Calculated properties

When Nb3Ag2 [I4/mmm] is calculated with r2SCAN, the unscreened plasma energy of free electrons is 4.60 eV, the least unscreened plasma energy over polarisations is 4.29 eV, the lowest plasmon is 11.89 eV, the sunlight absorbed by an opaque piece is 39 %, the daylight through a 10 nm film is 16 % and the width of hyperbolic range is 0.00 eV.
We ran r2SCAN on tetragonal Al4 Ge2 Ir1 Y2 [I4/mmm] and found that its field gradient Vzz (Y) is 0.29 ×10²¹ V/m², its field gradient's asymmetry (Y) is 0.00, its field gradient Vzz (Al) is 4.49 ×10²¹ V/m², its field gradient's asymmetry (Al) is 0.93, its quadrupole coupling size (Al) is 15.9 MHz and its highest NQR line (Al) is 4.26 MHz.
We ran r2SCAN on tetragonal Cu2 Dy2 In1 [P4/mbm] and found that its wavelength (dip in reflectance) is 530 nm and its reflectance (dip in reflectance) is 43 %.
We ran r2SCAN on orthorhombic Ga9 Ru2 Y3 [Immm] and found that its permittivity at 633 nm (ε1) is 8.8 and its permittivity at 633 nm (ε2) is 26.
When tetragonal Cu1 Mg1 Sc1 Zr1 [P4mm] is calculated with r2SCAN, the formation energy is -0.06 eV/atom.
When orthorhombic Si6 Ta1 Ti2 [C222] is calculated with r2SCAN (remark: metallic, and in good metals electrons carry most of the heat), the electronic thermal conductivity by Wiedemann Franz at 300 K is 58 W/(m K), the bulk over shear modulus is 1.15, the longitudinal sound speed is 7.86 km/s, the transverse sound speed is 4.98 km/s, the mean sound speed is 5.48 km/s, the Debye temperature is 675 K and the minimum lattice thermal conductivity is 1.7 W/(m K).
We ran r²SCAN+rVV10 on C6H18CoHgN4Sb2Se5 [P-1] and found that its mean Bader basin volume (N) is 11.7 Å³, its mean Bader basin volume (H) is 5.4 Å³, its mean Bader basin volume (Hg) is 25.5 Å³, its mean Bader basin volume (Co) is 12.0 Å³, its mean Bader basin volume (Sb) is 27.2 Å³ and its mean Bader basin volume (C) is 7.6 Å³.
When orthorhombic Ca3 Ga8 In3 [Immm] is calculated with r2SCAN, the resistivity times mean free path along worst axis is 26.5 ×10⁻¹⁶ Ω m².
When Ni2AuGa2 [P4/mbm] is calculated with r2SCAN, the shear modulus is 51.0 GPa, the Young's modulus is 139 GPa, the Poisson ratio is 0.36, the density is 11.3 g/cm³, the hydrostatic bulk modulus is 162 GPa and the universal anisotropy index is 0.03.
We ran r2SCAN on tetragonal Nb1 Ru4 Ti5 [P4/mmm] and found that its field gradient Vzz (Nb) is 0.75 ×10²¹ V/m², its field gradient's asymmetry (Nb) is 0.00, its quadrupole coupling size (Nb) is 5.79 MHz and its highest NQR line (Nb) is 0.965 MHz.
We ran r2SCAN on orthorhombic Ag2 Au7 Ga2 [Immm] and found that its plasma frequency is 5.92 eV, its rms Fermi velocity is 9.81 ×10⁵ m/s, its resistivity times mean free path is 14.5 ×10⁻¹⁶ Ω m², its lowest plasma frequency is 5.42 eV, its highest plasma frequency is 6.61 eV and its resistivity times mean free path along best axis is 12.4 ×10⁻¹⁶ Ω m².
We ran r2SCAN on tetragonal As2 Ba1 Co1 Ru1 [I-4m2] and found that its elastic constant (C11) is 173 GPa, its elastic constant (C12) is 56.5 GPa, its elastic constant (C13) is 56.7 GPa, its elastic constant (C33) is 110 GPa, its elastic constant (C44) is 39.3 GPa and its elastic constant (C66) is 74.7 GPa.